- an antiparallel bilayer of PtSe2 on GaSe with its upper layer shifted 5/6 of the cell's long diagonal from AbbA AcB stacking, sites lettered from the bottom, anions in capitals, strained to a common lattice, AbbA BaC is at 1/3: r2SCAN+rVV10 (remark: not checked against measurements) relative stacking energy (AbbA BaC set to zero) 48.66 meV per unit cell, vertical separation between the closest atomic planes of neighboring layers 3.596 Å, electrostatic potential of the top vacuum region relative to the bottom one -109.6 mV
- antiparallel bilayer of CdI2-type CaCl2 on InSe with its upper layer shifted 7/12 of the cell's long diagonal from AbbA AcB stacking, sites lettered from the bottom, anions in capitals, strained to a common lattice, AbbA BaC is at 1/3: r2SCAN+rVV10 (remark: not checked against measurements) relative stacking energy (AbbA BaC set to zero) 14.81 meV per unit cell, vertical separation between the closest atomic planes of neighboring layers 3.167 Å, electrostatic potential of the top vacuum region relative to the bottom one 94.3 mV
- vdW heterojunction of 1L CdBr2 on 1L InSe with antiparallel AbbA-AcB stacking order, stacking notation starts at the bottom, capitals mark anions, common in-plane lattice imposed on the layers: optB86b-vdW (remark: not checked against measurements; sensitive to the choice of valence shells) relative stacking energy (AbbA BaC set to zero) 74.58 meV per unit cell, vertical separation between the closest atomic planes of neighboring layers 3.796 Å
- vdW heterojunction of 1L HfSe2 on 1L GaSe with antiparallel AbbA-AcB stacking order, stacking notation starts at the bottom, capitals mark anions, common in-plane lattice imposed on the layers: r2SCAN+rVV10 (remark: not checked against measurements) relative stacking energy (AbbA BaC set to zero) 62.59 meV per unit cell, vertical separation between the closest atomic planes of neighboring layers 3.833 Å, electrostatic potential of the top vacuum region relative to the bottom one -94.8 mV
- vdW heterojunction of 1L SnSe2 on 1L GaSe with antiparallel AbbA-AcB stacking order, stacking notation starts at the bottom, capitals mark anions, common in-plane lattice imposed on the layers: LDA (remark: not checked against measurements) relative stacking energy (AbbA BaC set to zero) 67.26 meV per unit cell, vertical separation between the closest atomic planes of neighboring layers 3.747 Å, electrostatic potential of the top vacuum region relative to the bottom one -56.4 mV
- antiparallel-stacked heterobilayer of HfS2 atop GaS with the stacking sequence AbbA CbA, stacking notation starts at the bottom, capitals mark anions, common in-plane lattice imposed on the layers: rev-vdW-DF2 (remark: not checked against measurements; sensitive to the choice of valence shells) relative stacking energy (AbbA BaC set to zero) -15.26 meV per unit cell, vertical separation between the closest atomic planes of neighboring layers 2.996 Å
- an antiparallel bilayer of CdI2-type PbCl2 on InSe with its upper layer shifted 7/12 of the cell's long diagonal from AbbA AcB stacking, sites lettered from the bottom, anions in capitals, strained to a common lattice, AbbA BaC is at 1/3: r2SCAN+rVV10 (remark: not checked against measurements) relative stacking energy (AbbA BaC set to zero) 14.72 meV per unit cell, vertical separation between the closest atomic planes of neighboring layers 3.088 Å, electrostatic potential of the top vacuum region relative to the bottom one 66.6 mV
- antiparallel-stacked heterobilayer of PtS2 atop GaS with the stacking sequence AbbA CbA, stacking notation starts at the bottom, capitals mark anions, common in-plane lattice imposed on the layers: HSE06-D3(BJ) on r2SCAN+rVV10 geometries (remark: not checked against measurements; sensitive to the layer spacing, which this method didn't relax) relative stacking energy (AbbA BaC set to zero) -13.09 meV per unit cell